We ran r2SCAN+rVV10 on vacancy-compensated Ba-doped ZrO₂ (monoclinic, P21/c) with 3.12% Ba on cation sites and 1.56% vacancies on O sites (σ = 0, single SQS configuration, Zr₃₁BaO₆₃) (remark: not checked against measurements) and found that its mean optical dielectric constant is 4.87. We ran transition-state theory on rev-vdW-DF2//r2SCAN+rVV10 on the reaction [C4H12NSi]* + Ru(tmm)(CO)3 → [C4H12NSi]Ru(tmm)(CO)2* + CO (Ru(tmm)(CO)3 = tricarbonyl(trimethylenemethane)ruthenium) at a full inhibitor layer of bis(dimethylamino)dimethylsilane (bound by SiMe2(NMe2)2 + H* → SiC4H12N* + C2H7N; 2.0 per nm²) on OH- and NH-terminated β-Si₃N₄(0001) (6.0 OH/nm², 6.0 NH/nm²) (in-plane cell area 1.50 nm², pressure of the gas 10 Pa) (remark: not checked against measurements; an unconfirmed saddle; the slab has a lower form; with estimated vibrations) and found that its log₁₀ of the net reaction rate per surface site (s⁻¹) at 150 °C, side reactions ignored is -19.2, its log₁₀ of the net reaction rate per surface site (s⁻¹) at 250 °C, side reactions ignored is -15.6 and its log₁₀ of the net reaction rate per surface site (s⁻¹) at 350 °C, side reactions ignored is -13.2. When *SiHCl₂ → *SiCl₂ + *H on Mo₃Si(110) (Si-terminated) is calculated with rev-vdW-DF2 (remark: not checked against measurements), the reaction energy with each species adsorbed separately is 0.18 eV. When CH₃CHCH₂ adsorbed on the silicon-terminated (021) face of the C49 polymorph of TiSi₂ (a axis shortest, b axis longest) is calculated with rev-vdW-DF2, the change in zero-point energy upon adsorption is 0.03 eV, the total net Bader charge summed over the adsorbate atoms is -1.14 e, the work function change upon adsorption at one adsorbate per 1.36 nm² is -0.44 eV and the largest harmonic frequency of the adsorbed species is 2996 cm⁻¹. When the reaction [RuF₂(OH)₂(H₂O)₂] + HF ⇌ [RuF₃(OH)(H₂O)₂] + H₂O in aqueous solution is calculated with ωB97M-V/SMD//B3LYP-D4 with 12 explicit outer waters (remark: not checked against measurements, and ωB97M-V/SMD's mean absolute error on binding constants is 1.8 log units), the log_10 K (25 °C) is -0.4 and the standard Gibbs free energy of reaction at 25 °C is 2.3 kJ/mol. When a C atom (in C5MoO5; bonded to O and Mo; one of 5 alike) of reacted Mo(CO)6 (split into C5MoO5 (on Ni and Si) and CO (on Ni)) on clean NiSi(010) slab (Miller indices referred to the Pnma cell with b shortest) (at a coverage of 0.89/nm²) is calculated with r2SCAN on r2SCAN+rVV10 geometries (remark: the thin slab distorts; the surface is metastable, as it has a lower form; other products may be lower), the Bader effective charge of carbon in the ground state is 0.85 e, the final-state Bader charge of C, including the core-hole charge is 0.21 e, the number of electrons gained by the adsorbate on core-hole formation from Bader analysis, which overestimates the charge transfer is 0.89 and the max–min spread in initial-state C 1s chemical shifts among like atoms is 0.08 eV. When SiCl4 adsorbed on Si(100)-(2×1), with one NH2 and one H on each dimer, and every NH2 on the same side of the row (coverage 0.85 per nm², intact) is calculated with CCSD(T)-corrected RPA+rSE//r2SCAN+rVV10 (remark: not checked against measurements), the adsorption energy (negative if bound) is -0.39 eV. When an ordered monolayer of the thiol C11H24OS (R-SH → RS* + ½ H2, R = 11-hydroxyundecyl) on unmodified copper (100) (2-molecule cell, 4.51 molecules/nm²) is calculated with optB88-vdW on rev-vdW-DF2 geometries (remark: not checked against measurements; noisy by about 0.05 eV), the surface work function prior to functionalisation is 4.85 eV. We ran optB88-vdW//rev-vdW-DF2 on the (211) surface plane of CuAl₂ in No. 140 (outer planes as cut: Al/Cu/Cu/Al at depths of 0.0/0.2/1.4/1.6 Å, axes: 6.0 × 6.0 × 4.9 Å) (remark: not checked against measurements; the surface reconstructs far from this termination) and found that its workfunction is 4.61 eV. When a Zn atom (bonded to 5 O; to 4 O without the defect; 2.61 Å from the defect) at interstitial H (charge -1; as a hydroxyl; nearest metals In at 2.5 Å, In at 2.6 Å, Zn at 2.6 Å, Zn at 2.7 Å and In at 2.9 Å) in In-Ga-Zn oxide (amorphous, 5:1:6 metal atomic ratio) is calculated with HSE06 on r2SCAN geometries (remark: such values missed their lab check; a learned potential made the glass; it may ionize in a larger cell; metals trap two of the electrons, and in HSE06 such forms are almost never as stable as charge +1; includes a lasting rearrangement of the glass), the ⁶⁷Zn C_Q is 18.6 MHz. We ran HSE06 on r2SCAN geometries on the coherent twin interface on the (111) plane in InSb in No. 216 (twinned by rotation, polarity preserved) (remark: not checked against measurements; the cell has little or no gap) and found that its fault energy per unit area is 15.5 mJ/m². We ran ωB97M-V//ωB97X-D3(BJ) on gaseous FeCpEt (name: (cyclopentadienyl)(ethyl)iron) (remark: not checked against measurements; a ground state's spin is unsure; a structure keeps a stray imaginary mode) and found that its AIE is 7.32 eV.